Simulation summary

dhcp Al (space group P63/mmc) by PBE → density 2.708 g/cm³, mean distance to the nearest neighbour 2.850 Å, lattice constant a 2.850 Å, lattice constant c 9.406 Å, mean distance from the Al site to its 12 nearest neighbours 2.860 Å [lab value: Al (Fm-3m): density = 2.7 g/cm³ (cast)]
Mn2Ba2OSe2F2 (space group I4/mmm), ferromagnetic (101) sheets with alternating magnetization by PBEsol → density 5.772 g/cm³, mean distance to the nearest neighbour 2.470 Å